{"compound": "α-quartz silica", "space_group": "#154", "system": "F_i, charge -1, atom: F with 1 Si at 1.72 Å, part of the defect", "method": "r2SCAN ΔSCF", "remark": "such values missed their lab check, which had only other elements", "F 1s XPS chemical shift vs. F on the O site (q = +1) [eV]": -7.30, "initial-state component of the F 1s XPS chemical shift, referenced to fluorine substituting for oxygen in the +1 charge state [eV]": -7.20, "core-hole screening contribution to the F 1s binding-energy shift with respect to substitutional F_O with charge +1 [eV]": -0.10}
{"compound": "Al2O3 (amorphous, 7.2 surface F per nm²)", "system": "F atom (bonded to Si, and to Al of the surface; F-Si 1.81 Å, F-surface Al 1.76 Å; one of 2 alike) of intact adsorbed SiF4, at a coverage of 0.90/nm²", "method": "PBEsol ΔSCF on r2SCAN+rVV10 geometries", "remark": "not checked against measurements; one small patch, and a learned potential made the glass; the surface is metastable, as it has a lower form; at best metastable, as a reacted form is lower; a bond of the surface opens", "F 1s binding energy shift relative to F bonded to Si in gas-phase SiF4 [eV]": -0.55}
{"compound": "clean (-111) face of HfO2 in the monoclinic phase", "system": "F atom (in C4F5; bonded to C, and to Hf of the surface) of reacted hexafluorobutadiene (split into C4F5 (on Hf and O) and F (on Hf)), at a coverage of 0.76/nm²", "method": "r2SCAN ΔSCF on r2SCAN+rVV10 geometries", "remark": "not checked against measurements; other products may be lower", "F 1s core-level shift relative to F bonded to C in gas-phase C4F6 (heavy-atom neighbor at 1.35 Å) [eV]": -0.76, "initial-state part of the F 1s shift (relative to F bonded to C in gaseous C4F6, 1.35 Å from its heavy neighbour) [eV]": 0.98, "final-state (screening) part of the F 1s shift (relative to F bonded to C in gaseous C4F6, 1.35 Å from its heavy neighbour) [eV]": -1.74}